| Formula | System | Method | Remark | Largest displacement of O from its ideal site [Å] |
|---|---|---|---|---|
| perovskite cell of 4 SrTiO3 units with 3 of its strontium atoms replaced by barium | lowest arrangement found, (111) film at 0% biaxial strain, space group Pm | r2SCAN+rVV10 | not checked against measurements; for one orientation of the dopants | 0.05 |
| perovskite cell of 4 SrTiO3 units with 1 of its strontium atoms replaced by barium | (110)-oriented film under 0% biaxial strain, space group Pm | r2SCAN+rVV10 | not checked against measurements; for one orientation of the dopants | 0.05 |